Simulation summary

rhombohedral CaPd₄In₂Al in R3̄m; r²SCAN; hyperbolic window width 0.00 eV; mean ε2 over 800–2500 nm (interband only, no Drude term) 21
monoclinic V₃W₂ in C2/m; r²SCAN; hyperbolic window width 0.00 eV; mean ε2 over 800–2500 nm (interband only, no Drude term) 32
YMgCu10 in Pmmm; r²SCAN; hyperbolic window width 0.00 eV; mean ε2 over 800–2500 nm (interband only, no Drude term) 45
tetragonal Sc₅Ir₄Zn in P4/mmm; r²SCAN; hyperbolic window width 0.00 eV; mean ε2 over 800–2500 nm (interband only, no Drude term) 52
trigonal TiMoP₂ in P3̄m1; r²SCAN; hyperbolic window width 0.00 eV; mean ε2 over 800–2500 nm (interband only, no Drude term) 36
Cu15Zn in P4/mmm; r²SCAN; hyperbolic window width 0.00 eV; mean ε2 over 800–2500 nm (interband only, no Drude term) 5.9
Ti3Ta2Nb2 in C2/m; r²SCAN; hyperbolic window width 0.00 eV; mean ε2 over 800–2500 nm (interband only, no Drude term) 46
tetragonal Y₂Rh₅P₂ in P4/mmm; r²SCAN; hyperbolic window width 0.00 eV; mean ε2 over 800–2500 nm (interband only, no Drude term) 40
orthorhombic Hf₂TiNi₂ in Immm; r²SCAN; hyperbolic window width 0.00 eV; mean ε2 over 800–2500 nm (interband only, no Drude term) 45
tetragonal Hf₃Rh₂Pd in P4/mmm; r²SCAN; hyperbolic window width 0.00 eV; mean ε2 over 800–2500 nm (interband only, no Drude term) 30
La2Zn2Sn in P4/mbm; r²SCAN; hyperbolic window width 0.00 eV; mean ε2 over 800–2500 nm (interband only, no Drude term) 37
orthorhombic Y₆AlS₄ in Cmcm; r²SCAN; hyperbolic window width 0.00 eV; mean ε2 over 800–2500 nm (interband only, no Drude term) 31
tetragonal La₁₂ScAl₃ in P4/mmm; r²SCAN; hyperbolic window width 0.00 eV; mean ε2 over 800–2500 nm (interband only, no Drude term) 53
tetragonal ZrTiN₂ in I4₁/amd; r²SCAN; hyperbolic window width 0.00 eV; mean ε2 over 800–2500 nm (interband only, no Drude term) 3.3
tetragonal Y₂Pd₉Pt in P4/mmm; r²SCAN; hyperbolic window width 0.00 eV; mean ε2 over 800–2500 nm (interband only, no Drude term) 41
Mg5AgIn4 in P4/mmm; r²SCAN; hyperbolic window width 0.00 eV; mean ε2 over 800–2500 nm (interband only, no Drude term) 45